Crystal & Case & Method & Remark & Result \\
\hline
amorphous Ta$_{2}$O$_{5}$ bearing 4.7 OH groups per square nanometer & Hf atom (bonded to 4 Cl, and to 2 O of the surface) of intact adsorbed HfCl4, adsorbed at an areal density of 0.79/nm² & r²SCAN+rVV10 & one small patch, and a learned potential made the glass; the surface is metastable, as it has a lower form & shortest bond length Hf-Cl 2.34 Å; longest bond length Hf-Cl 2.56 Å; shortest bond length Hf-O (to the surface) 2.13 Å; longest bond length Hf-O (to the surface) 2.18 Å; height above the adsorbate-free surface's top heavy atom -0.7 Å \\
Si$_{3}$N$_{4}$(0001) (β phase, NH$_{2}$: 6.0 nm⁻², NH: 6.0 nm⁻²) & Hf atom (in a molecule with no bond to the surface; bonded to 2 Cl and 10 C) of intact adsorbed HfCp2Cl2, adsorbed at an areal density of 0.67/nm² & r²SCAN+rVV10 & - & shortest bond length Hf-Cl 2.39 Å; longest bond length Hf-Cl 2.43 Å; shortest bond length Hf-C 2.48 Å; longest bond length Hf-C 2.52 Å; height above the adsorbate-free surface's top heavy atom 3.9 Å \\